First-principles data

Na₂TbWO₄(PO₄) (Ibca); r²SCAN (remark: 4f levels left out); calculated energy band gap 5.37 eV
Cu₂MoSe₄ (P4̄2m); HSE; calculated energy band gap 1.35 eV